With MACE-MPA-0+D3(BJ) (machine-learned potential), we obtain for triclinic NaLa2TaS4O2 (P1, no. 1) (remark: doubtful) an arithmetic mean of the Voigt and Reuss shear moduli of 25.41 GPa, a Hill Young's modulus EH of 66.05 GPa, a highest Γ-point phonon frequency of the simulation cell of 624.1 cm⁻¹, an isotropic Poisson ratio (VRH) of 0.300, a polycrystalline longitudinal sound velocity of 4.144 km/s and a transverse elastic wave velocity in the polycrystal of 2.216 km/s.
With GGA-PBEsol, we obtain for tetragonal TaNbPd2 (P4mm, no. 99) a frequency of the lowest Γ-point optical mode (negative values denote imaginary frequencies) of 132.2 cm⁻¹.